First-principles data

Q: What does DFT (LDA) give for TiO₂ rutile with mixed substitutional and interstitial Zn doping (1 Ti-site Zn and 1 Zn_i per 16 f.u.) (most stable of the configurations tested, unstressed, monoclinic Cm, axes as in ideal rutile with a ≤ b) (remark: not checked against measurements; the rutile cell can't hold a distortion that may lower it)?
A: The lattice constant a is 4.557 Å, the lattice constant b is 4.653 Å, the lattice constant c is 2.920 Å, the volume per formula unit is 30.96 Å³ and the largest deviation of a cell angle from 90° is 0.4 degrees.

Q: What does DFT-r2SCAN give for AlN in the NaCl (B1) structure containing 4.17% antimony on the metal sites (σ = 0, single SQS configuration, Al₄₆Sb₂N₄₈) (remark: not checked against measurements)?
A: The lattice constant a is 4.097 Å.

Task: estimate the DFT-r2SCAN result for GaN:Sr,Hf (8.33 and 8.33 cat%, respectively), layered hexagonal structure with the layers fixed flat (σ = 0, single SQS configuration, Ga₄₀Sr₄Hf₄N₄₈) (remark: not checked against measurements).
Answer: lattice constant a 3.418 Å and lattice constant c 4.781 Å

Q: What does r2SCAN+rVV10 give for wurtzite GaN alloyed with Mg and Hf at 16.7% and 16.7% of the cation sites, respectively ((0001)-oriented film at 0% biaxial strain, single Ga₃₂Mg₈Hf₈N₄₈ special quasirandom structure) (remark: not checked against measurements)?
A: The lattice constant a is 3.278 Å and the lattice constant c is 5.208 Å.

Q: What does DFT (LDA) give for polar orthorhombic (Pca21) Hf₀.₅Zr₀.₅O₂ with Sc on 6.25% of the cation sites and P on 6.25% of the cation sites (σ = 0, single SQS configuration, Hf₁₄Zr₁₄Sc₂P₂O₆₄) (remark: not checked against measurements)?
A: The lattice constant a is 5.194 Å, the lattice constant b is 4.964 Å and the lattice constant c is 5.022 Å.

Q: What does r2SCAN+rVV10 give for perovskite SrHfO3 with 2 Sn for Hf in 8 formula units (one quasi-random cell, stress-free, space group P21/m, pseudocubic axes a ≤ b ≤ c) (remark: not checked against measurements)?
A: The lattice constant a is 4.065 Å, the lattice constant b is 4.066 Å, the lattice constant c is 4.067 Å, the volume per formula unit is 67.22 Å³, the mean bond angle at the anions that join octahedra is 158.0 degrees and the largest deviation of a cell angle from 90° is 0.2 degrees.

Task: estimate the DFT-r2SCAN result for ZB GaN containing 16.7% strontium and 16.7% silicon (cation basis) (σ = 0, single SQS configuration, Ga₃₂Sr₈Si₈N₄₈) (remark: not checked against measurements).
Answer: lattice constant a 4.613 Å

Q: What does r2SCAN+rVV10 give for CaO:Ba (rock salt, 4 Ba_Ca in 16 f.u.) (single SQS, zero stress, space group P1, pseudocubic axes with a ≤ b ≤ c) (remark: not checked against measurements)?
A: The lattice constant a is 4.953 Å, the lattice constant b is 4.987 Å, the lattice constant c is 5.026 Å, the volume per formula unit is 31.03 Å³ and the largest deviation of a cell angle from 90° is 0.8 degrees.